{"compound": "amorphous In-Ga-Zn oxide (In:Ga:Zn = 10:1:1)", "system": "O atom (bonded to 3 In; 2.96 Å from the defect) at an O vacancy holding one H (charge +1; as H on metal; the missing O was bonded to 4 In; nearest metals In at 2.1 Å, In at 2.1 Å, In at 2.5 Å, In at 2.9 Å and Zn at 3.7 Å)", "method": "DFT (r2SCAN)", "remark": "not checked against measurements; a learned potential made the glass; without the cell's charged background, about 0.2 eV higher per unit of positive charge; with the core hole its sign may differ", "O 1s BE shift (initial state only) vs. mean O BE of the defect-free film [eV]": -0.05, "O 1s binding energy shift in the initial-state approximation, relative to the same atom without the defect [eV]": 0.22}
{"compound": "amorphous 3:2:1 indium-gallium-zinc oxide", "system": "O atom (bonded to 2 Ga and 1 Zn; 3.85 Å from the defect) at an O vacancy with one H 2.9 Å away (charge -1; as H on metal; the missing O was bonded to 1 In, 1 Ga and 2 Zn; the metals nearest to the vacant site are Ga at 1.7 Å, In at 1.9 Å, Zn at 2.2 Å, Zn at 2.3 Å and In at 3.6 Å)", "method": "DFT (r2SCAN)", "remark": "not checked against measurements; a learned potential made the glass; it may ionize in a larger cell; metals trap two of the electrons, and in HSE06 such forms are almost never as stable as charge +1; without the cell's charged background, about 0.2 eV higher per unit of positive charge; with the core hole its sign may differ", "O 1s BE shift (initial state only) vs. mean O BE of the defect-free film [eV]": 0.23, "O 1s binding energy shift in the initial-state approximation, relative to the same atom without the defect [eV]": -0.10}
{"compound": "amorphous In-Ga oxide (In:Ga = 2:1)", "system": "O atom (bonded to 1 In and 2 Ga; 2.70 Å from the defect) at an O vacancy holding two H (charge 0; as two H on metals; the missing O was bonded to 2 In and 2 Ga; nearest metals In at 1.9 Å, Ga at 2.1 Å, In at 2.1 Å, Ga at 2.9 Å and Ga at 3.4 Å)", "method": "DFT (r2SCAN)", "remark": "not checked against measurements; a learned potential made the glass; includes a lasting rearrangement of the glass; with the core hole its sign may differ", "O 1s BE shift (initial state only) vs. mean O BE of the defect-free film [eV]": -0.11, "O 1s binding energy shift in the initial-state approximation, relative to the same atom without the defect [eV]": -0.17}
{"compound": "amorphous In-Zn oxide (In:Zn = 1:3)", "system": "O atom (bonded to 4 Zn; 3.46 Å from the defect) at an O vacancy holding one H (charge -1; as H on metal; the missing O was bonded to 1 In and 3 Zn; nearest metals Zn at 1.9 Å, Zn at 2.1 Å, Zn at 2.1 Å, In at 2.2 Å and Zn at 3.1 Å)", "method": "DFT (r2SCAN)", "remark": "not checked against measurements; a learned potential made the glass; it may ionize in a larger cell; metals trap two of the electrons, and in HSE06 such forms are almost never as stable as charge +1; without the cell's charged background, about 0.2 eV higher per unit of positive charge; with the core hole its sign may differ", "O 1s BE shift (initial state only) vs. mean O BE of the defect-free film [eV]": 0.31, "O 1s binding energy shift in the initial-state approximation, relative to the same atom without the defect [eV]": 0.09}
{"compound": "amorphous 1:3:6 indium-gallium-zinc oxide", "system": "O atom (of a hydroxyl; neighbours Ga at 1.93 Å (which has 4 O), Ga at 1.98 Å (4 O); H at 0.975 Å; 0.98 Å from the defect) at interstitial H (charge +1; as a hydroxyl; nearest metals Ga at 2.4 Å, Ga at 2.5 Å, Zn at 2.8 Å, In at 3.4 Å and Zn at 3.5 Å)", "method": "DFT (r2SCAN)", "remark": "not checked against measurements; a learned potential made the glass; without the cell's charged background, about 0.2 eV higher per unit of positive charge; with the core hole its sign may differ", "O 1s BE shift (initial state only) vs. mean O BE of the defect-free film [eV]": 1.71, "O 1s binding energy shift in the initial-state approximation, relative to the same atom without the defect [eV]": 1.97}
{"compound": "amorphous 2:3:1 indium-gallium-zinc oxide", "system": "O atom (bonded to 2 In and 2 Ga; 3.18 Å from the defect) at an O vacancy (charge 0; the missing O was bonded to 2 In and 2 Ga; nearest metals In at 1.9 Å, Ga at 1.9 Å, Ga at 2.4 Å, In at 2.4 Å and In at 3.6 Å)", "method": "DFT (r2SCAN)", "remark": "not checked against measurements; a learned potential made the glass; with the core hole its sign may differ", "O 1s BE shift (initial state only) vs. mean O BE of the defect-free film [eV]": 0.19, "O 1s binding energy shift in the initial-state approximation, relative to the same atom without the defect [eV]": -0.12}
{"compound": "a-Ga-Zn-O (cation ratio Ga:Zn = 1:2)", "system": "O atom (bonded to 3 Zn; 3.26 Å from the defect) at interstitial H (charge +1; as a hydroxyl; nearest metals Zn at 2.3 Å, Zn at 2.4 Å, Ga at 2.6 Å, Zn at 2.7 Å and Zn at 3.1 Å)", "method": "DFT (r2SCAN)", "remark": "not checked against measurements; a learned potential made the glass; includes a lasting rearrangement of the glass; without the cell's charged background, about 0.2 eV higher per unit of positive charge; with the core hole its sign may differ", "O 1s BE shift (initial state only) vs. mean O BE of the defect-free film [eV]": -0.50, "O 1s binding energy shift in the initial-state approximation, relative to the same atom without the defect [eV]": 0.00}
{"compound": "a-Ga-Zn-O (cation ratio Ga:Zn = 1:1)", "system": "O atom (bonded to 3 Ga; 3.52 Å from the defect) at interstitial H (charge -1; as a hydroxyl; nearest metals Ga at 2.4 Å, Zn at 2.5 Å, Zn at 2.5 Å, Ga at 2.8 Å and Ga at 3.0 Å)", "method": "DFT (r2SCAN)", "remark": "not checked against measurements; a learned potential made the glass; metals trap two of the electrons; without the cell's charged background, about 0.2 eV higher per unit of positive charge; with the core hole its sign may differ", "O 1s BE shift (initial state only) vs. mean O BE of the defect-free film [eV]": 0.18, "O 1s binding energy shift in the initial-state approximation, relative to the same atom without the defect [eV]": -0.21}
{"compound": "amorphous 3:1:2 indium-gallium-zinc oxide", "system": "O atom (bonded to 2 In, 1 Ga and 1 Zn; 3.16 Å from the defect) at an O vacancy with one H 2.0 Å away (charge -1; as H on metal; the missing O was bonded to 3 In; the metals nearest to the vacant site are In at 1.7 Å, In at 1.7 Å, In at 2.2 Å, Ga at 3.6 Å and Ga at 3.6 Å)", "method": "DFT (r2SCAN)", "remark": "not checked against measurements; a learned potential made the glass; metals trap two of the electrons, and in HSE06 such forms are almost never as stable as charge +1; without the cell's charged background, about 0.2 eV higher per unit of positive charge; with the core hole its sign may differ", "O 1s BE shift (initial state only) vs. mean O BE of the defect-free film [eV]": -0.10, "O 1s binding energy shift in the initial-state approximation, relative to the same atom without the defect [eV]": -0.21}
{"compound": "amorphous 1:4:1 indium-gallium-zinc oxide", "system": "O atom (bonded to 1 In, 2 Ga and 1 Zn; 2.80 Å from the defect) at an O vacancy holding one H (charge -1; as H on metal; the missing O was bonded to 2 Ga and 1 Zn; nearest metals Ga at 1.3 Å, Ga at 1.7 Å, Zn at 2.1 Å, Ga at 3.0 Å and Ga at 3.5 Å)", "method": "DFT (r2SCAN)", "remark": "not checked against measurements; a learned potential made the glass; metals trap two of the electrons, and in HSE06 such forms are almost never as stable as charge +1; without the cell's charged background, about 0.2 eV higher per unit of positive charge; with the core hole its sign may differ", "O 1s BE shift (initial state only) vs. mean O BE of the defect-free film [eV]": 0.49, "O 1s binding energy shift in the initial-state approximation, relative to the same atom without the defect [eV]": 0.40}
{"compound": "amorphous In-Ga-Zn oxide (In:Ga:Zn = 3:1:1)", "system": "O atom (bonded to 2 In and 1 Zn; to 3 In and 1 Zn without the defect; 1.72 Å from the defect) at an O vacancy (charge +2; the missing O was bonded to 2 In, 1 Ga and 1 Zn; nearest metals Zn at 2.3 Å, In at 2.5 Å, In at 2.7 Å, Ga at 2.9 Å and In at 3.1 Å)", "method": "DFT (r2SCAN)", "remark": "not checked against measurements; a learned potential made the glass; without the cell's charged background, about 0.2 eV higher per unit of positive charge; with the core hole its sign may differ", "O 1s BE shift (initial state only) vs. mean O BE of the defect-free film [eV]": 0.17, "O 1s binding energy shift in the initial-state approximation, relative to the same atom without the defect [eV]": 0.28}
{"compound": "a-In-Ga-O (cation ratio In:Ga = 1:5)", "system": "O atom (bonded to 3 Ga; 3.64 Å from the defect) at an O vacancy with one H 4.1 Å away (charge +1; as H on metal; the missing O was bonded to 3 Ga; the metals nearest to the vacant site are Ga at 2.2 Å, Ga at 2.6 Å, Ga at 2.9 Å, Ga at 3.1 Å and Ga at 3.1 Å)", "method": "DFT (r2SCAN)", "remark": "not checked against measurements; a learned potential made the glass; without the cell's charged background, about 0.2 eV higher per unit of positive charge; with the core hole its sign may differ", "O 1s BE shift (initial state only) vs. mean O BE of the defect-free film [eV]": 0.54, "O 1s binding energy shift in the initial-state approximation, relative to the same atom without the defect [eV]": 0.02}
{"compound": "a-In-Zn-O (cation ratio In:Zn = 1:5)", "system": "O atom (bonded to 1 In and 3 Zn; 2.97 Å from the defect) at two interstitial H from a split H2 (charge 0; as one H on metal and a hydroxyl; the metals nearest to either H are Zn at 1.7 Å, Zn at 1.7 Å, Zn at 2.3 Å, Zn at 2.4 Å and Zn at 2.6 Å)", "method": "DFT (r2SCAN)", "remark": "not checked against measurements; a learned potential made the glass; with the core hole its sign may differ", "O 1s BE shift (initial state only) vs. mean O BE of the defect-free film [eV]": -0.46, "O 1s binding energy shift in the initial-state approximation, relative to the same atom without the defect [eV]": 0.18}
{"compound": "amorphous 4:1:1 indium-gallium-zinc oxide", "system": "O atom (bonded to 3 In and 1 Ga; 3.34 Å from the defect) at an O vacancy holding two H (charge +2; as one H on metal and a hydroxyl; the missing O was bonded to 3 In and 1 Zn; nearest metals In at 2.1 Å, In at 2.3 Å, Zn at 2.3 Å, In at 2.6 Å and Ga at 3.3 Å)", "method": "DFT (r2SCAN)", "remark": "not checked against measurements; a learned potential made the glass; without the cell's charged background, about 0.2 eV higher per unit of positive charge; with the core hole its sign may differ", "O 1s BE shift (initial state only) vs. mean O BE of the defect-free film [eV]": -0.17, "O 1s binding energy shift in the initial-state approximation, relative to the same atom without the defect [eV]": 0.17}
{"compound": "amorphous 1:2:1 indium-gallium-zinc oxide", "system": "O atom (bonded to 1 In, 2 Ga and 1 Zn; 2.51 Å from the defect) at an O vacancy with one H 3.5 Å away (charge -1; as H on metal; the missing O was bonded to 1 In and 2 Ga; the metals nearest to the vacant site are In at 1.5 Å, Ga at 1.7 Å, In at 2.6 Å, Ga at 2.9 Å and Ga at 3.2 Å)", "method": "DFT (r2SCAN)", "remark": "not checked against measurements; a learned potential made the glass; metals trap two of the electrons, and in HSE06 such forms are almost never as stable as charge +1; without the cell's charged background, about 0.2 eV higher per unit of positive charge; with the core hole its sign may differ", "O 1s BE shift (initial state only) vs. mean O BE of the defect-free film [eV]": 0.02, "O 1s binding energy shift in the initial-state approximation, relative to the same atom without the defect [eV]": -0.08}
{"compound": "a-In-Ga-O (cation ratio In:Ga = 1:2)", "system": "O atom (bonded to 1 In and 3 Ga; 3.18 Å from the defect) at interstitial H (charge -1; as H on metal; nearest metals In at 1.9 Å, In at 2.0 Å, Ga at 3.2 Å, Ga at 3.2 Å and In at 3.5 Å)", "method": "DFT (r2SCAN)", "remark": "not checked against measurements; a learned potential made the glass; usually not the lowest form at this charge; includes a lasting rearrangement of the glass; without the cell's charged background, about 0.2 eV higher per unit of positive charge; with the core hole its sign may differ", "O 1s BE shift (initial state only) vs. mean O BE of the defect-free film [eV]": 0.20, "O 1s binding energy shift in the initial-state approximation, relative to the same atom without the defect [eV]": 0.27}
{"compound": "a-In-Ga-O (cation ratio In:Ga = 1:1)", "system": "O atom (of a hydroxyl; neighbours In at 2.16 Å (which has 6 O), In at 2.19 Å (6 O), In at 2.40 Å (4 O); H at 0.970 Å; 0.97 Å from the defect) at interstitial H (charge -1; as a hydroxyl; nearest metals In at 2.5 Å, In at 2.5 Å, In at 2.6 Å, In at 2.8 Å and Ga at 3.0 Å)", "method": "DFT (r2SCAN)", "remark": "not checked against measurements; a learned potential made the glass; metals trap two of the electrons, and in HSE06 such forms are almost never as stable as charge +1; includes a lasting rearrangement of the glass; without the cell's charged background, about 0.2 eV higher per unit of positive charge; with the core hole its sign may differ", "O 1s BE shift (initial state only) vs. mean O BE of the defect-free film [eV]": 1.09, "O 1s binding energy shift in the initial-state approximation, relative to the same atom without the defect [eV]": 1.45}
{"compound": "amorphous In-Ga-Zn oxide (In:Ga:Zn = 1:3:2)", "system": "O atom (bonded to 1 In, 1 Ga and 2 Zn; 2.97 Å from the defect) at interstitial H (charge +1; as a hydroxyl; nearest metals Zn at 2.3 Å, In at 2.6 Å, Ga at 2.8 Å, Zn at 2.9 Å and Ga at 2.9 Å)", "method": "DFT (r2SCAN)", "remark": "not checked against measurements; a learned potential made the glass; includes a lasting rearrangement of the glass; without the cell's charged background, about 0.2 eV higher per unit of positive charge; with the core hole its sign may differ", "O 1s BE shift (initial state only) vs. mean O BE of the defect-free film [eV]": -0.14, "O 1s binding energy shift in the initial-state approximation, relative to the same atom without the defect [eV]": -0.41}
{"compound": "amorphous 1:1:4 indium-gallium-zinc oxide", "system": "O atom (bonded to 1 In and 3 Zn; 2.91 Å from the defect) at an O vacancy with one H 4.2 Å away (charge -1; as H on metal; the missing O was bonded to 4 Zn; the metals nearest to the vacant site are Zn at 1.5 Å, Zn at 1.7 Å, In at 2.1 Å, Zn at 2.7 Å and Zn at 3.3 Å)", "method": "DFT (r2SCAN)", "remark": "not checked against measurements; a learned potential made the glass; it may ionize in a larger cell; metals trap two of the electrons, and in HSE06 such forms are almost never as stable as charge +1; without the cell's charged background, about 0.2 eV higher per unit of positive charge; with the core hole its sign may differ", "O 1s BE shift (initial state only) vs. mean O BE of the defect-free film [eV]": -0.03, "O 1s binding energy shift in the initial-state approximation, relative to the same atom without the defect [eV]": 0.09}
{"compound": "a-In-Zn-O (cation ratio In:Zn = 1:2)", "system": "O atom (bonded to 4 Zn; 3.22 Å from the defect) at an O vacancy holding one H (charge -1; as H on metal; the missing O was bonded to 4 Zn; nearest metals Zn at 1.7 Å, Zn at 1.7 Å, Zn at 1.9 Å, Zn at 2.3 Å and Zn at 3.2 Å)", "method": "DFT (r2SCAN)", "remark": "not checked against measurements; a learned potential made the glass; it may ionize in a larger cell; metals trap two of the electrons, and in HSE06 such forms are almost never as stable as charge +1; without the cell's charged background, about 0.2 eV higher per unit of positive charge; with the core hole its sign may differ", "O 1s BE shift (initial state only) vs. mean O BE of the defect-free film [eV]": -0.23, "O 1s binding energy shift in the initial-state approximation, relative to the same atom without the defect [eV]": -0.19}
{"compound": "a-Ga-Zn-O (cation ratio Ga:Zn = 2:1)", "system": "O atom (bonded to 2 Ga and 1 Zn; 2.81 Å from the defect) at an O vacancy with one H 3.0 Å away (charge -1; as H on metal; the missing O was bonded to 2 Ga and 2 Zn; the metals nearest to the vacant site are Ga at 1.1 Å, Ga at 1.7 Å, Zn at 2.5 Å, Ga at 3.2 Å and Zn at 3.4 Å)", "method": "DFT (r2SCAN)", "remark": "not checked against measurements; a learned potential made the glass; metals trap two of the electrons; includes a lasting rearrangement of the glass; without the cell's charged background, about 0.2 eV higher per unit of positive charge; with the core hole its sign may differ", "O 1s BE shift (initial state only) vs. mean O BE of the defect-free film [eV]": 0.32, "O 1s binding energy shift in the initial-state approximation, relative to the same atom without the defect [eV]": -0.16}
{"compound": "a-In-Zn-O (cation ratio In:Zn = 2:1)", "system": "O atom (bonded to 3 In and 1 Zn; 3.63 Å from the defect) at an O vacancy (charge 0; the missing O was bonded to 1 In and 2 Zn; nearest metals Zn at 1.7 Å, In at 1.8 Å, Zn at 2.4 Å, In at 3.5 Å and In at 3.5 Å)", "method": "DFT (r2SCAN)", "remark": "not checked against measurements; a learned potential made the glass; includes a lasting rearrangement of the glass; with the core hole its sign may differ", "O 1s BE shift (initial state only) vs. mean O BE of the defect-free film [eV]": 0.41, "O 1s binding energy shift in the initial-state approximation, relative to the same atom without the defect [eV]": 0.03}
{"compound": "amorphous In-Ga-Zn oxide (In:Ga:Zn = 2:1:1)", "system": "O atom (bonded to 2 In and 2 Zn; 3.10 Å from the defect) at an O vacancy holding one H (charge +1; as H on metal; the missing O was bonded to 1 In and 2 Ga; nearest metals Ga at 1.7 Å, Ga at 2.2 Å, In at 2.3 Å, In at 3.0 Å and Zn at 3.4 Å)", "method": "DFT (r2SCAN)", "remark": "not checked against measurements; a learned potential made the glass; without the cell's charged background, about 0.2 eV higher per unit of positive charge; with the core hole its sign may differ", "O 1s BE shift (initial state only) vs. mean O BE of the defect-free film [eV]": 0.69, "O 1s binding energy shift in the initial-state approximation, relative to the same atom without the defect [eV]": 0.03}
{"compound": "a-Ga-Zn-O (cation ratio Ga:Zn = 1:5)", "system": "O atom (neighbours Ga at 1.90 Å (which has 4 O), Ga at 2.02 Å (5 O), Zn at 2.06 Å (4 O), Zn at 2.12 Å (4 O); 3.36 Å from the defect) at an O vacancy (charge +2; the missing O was bonded to 1 Ga and 2 Zn; nearest metals Zn at 1.8 Å, Zn at 1.8 Å, Ga at 2.9 Å, Zn at 3.1 Å and Zn at 3.5 Å)", "method": "DFT (r2SCAN)", "remark": "not checked against measurements; a learned potential made the glass; without the cell's charged background, about 0.2 eV higher per unit of positive charge; with the core hole its sign may differ", "O 1s BE shift (initial state only) vs. mean O BE of the defect-free film [eV]": 0.51, "O 1s binding energy shift in the initial-state approximation, relative to the same atom without the defect [eV]": 0.92}